Calculated properties

Compound; Symmetry; Theory; Result
tetragonal BaAg2BS4; I-42m, #121; DFT-r2SCAN; "nearest neighbours (B–S) 1.93 Å; nearest neighbours (Ag–S) 2.57 Å; nearest neighbours (Ba–S) 3.19 Å"
orthorhombic AgSn; Cmcm, #63; DFT-r2SCAN; "nearest neighbours (Ag–Ag) 2.87 Å; nearest neighbours (Ag–Sn) 2.89 Å"
rhombohedral Cs2InPu3O12; R-3m, #166; DFT-r2SCAN; "nearest neighbours (Pu–O) 1.91 Å; nearest neighbours (In–O) 2.14 Å; nearest neighbours (Cs–O) 3.38 Å"
CaAg2As2; I4/mmm; DFT-r2SCAN; "nearest neighbours (As–As) 2.54 Å; nearest neighbours (Ag–As) 2.71 Å; nearest neighbours (Ca–As) 3.24 Å"
rhombohedral Ca2YMg9; R-3m, #166; DFT-r2SCAN; "nearest neighbours (Mg–Mg) 3.00 Å; nearest neighbours (Ca–Mg) 3.52 Å; nearest neighbours (Y–Mg) 3.53 Å"
orthorhombic BaAu2In2; Pnma, #62; DFT-r2SCAN; "nearest neighbours (Au–In) 2.74 Å; nearest neighbours (Ba–Au) 3.28 Å"
cubic Mn3IrSi; P213, #198; DFT-r2SCAN; "nearest neighbours (Ir–Si) 2.44 Å; nearest neighbours (Mn–Si) 2.62 Å"
tetragonal Ca5Pd2In; I4/mcm, #140; DFT-r2SCAN; "nearest neighbours (Pd–Pd) 2.77 Å; nearest neighbours (Ca–Pd) 3.04 Å; nearest neighbours (Ca–In) 3.37 Å"
monoclinic ordered SrSe0.75S0.25; P2/c, #13; r2SCAN+rVV10; "nearest neighbours (Sr–S) 3.04 Å; nearest neighbours (Sr–Se) 3.08 Å"
Y4Ge5Si2; P2/m; DFT-r2SCAN; "nearest neighbours (Si–Si) 2.33 Å; nearest neighbours (Ge–Si) 2.44 Å; nearest neighbours (Ge–Ge) 2.59 Å; nearest neighbours (Y–Ge) 2.93 Å"
tetragonal Sr2MnO3Br; P4/nmm, #129; r2SCAN+U+rVV10; "nearest neighbours (Mn–O) 1.96 Å; nearest neighbours (Sr–O) 2.43 Å; nearest neighbours (Sr–Br) 3.10 Å"
monoclinic Nb2IrSi2; C2/m, #12; DFT-r2SCAN; "nearest neighbours (Ir–Si) 2.33 Å; nearest neighbours (Nb–Si) 2.63 Å"
Sc5Sb2As; Pnma; DFT-r2SCAN; "nearest neighbours (Sc–As) 2.67 Å; nearest neighbours (Sc–Sb) 2.93 Å"
MgPt4Zn8; I4/mmm; DFT-r2SCAN; "nearest neighbours (Pt–Zn) 2.56 Å; nearest neighbours (Mg–Zn) 2.86 Å"
trigonal SrFePuO6; P-31c, #163; r2SCAN+U; "nearest neighbours (Pu–O) 2.00 Å; nearest neighbours (Fe–O) 2.03 Å; nearest neighbours (Sr–O) 2.53 Å"
cubic ScZrCuZn; F-43m, #216; DFT-r2SCAN; "nearest neighbours (Sc–Cu) 2.85 Å; nearest neighbours (Sc–Zn) 2.85 Å; nearest neighbours (Zr–Cu) 2.85 Å"